Computed values

## BaLa5Ga3 (P4, No. 75)
r²SCAN results
remark: the magnetic order is undecided
highest magnetic moment on any atom: 0.11 μ_B
volume magnetization μ_0M: 0.04 T
magnitude of the spin polarisation P at the Fermi energy: 10 %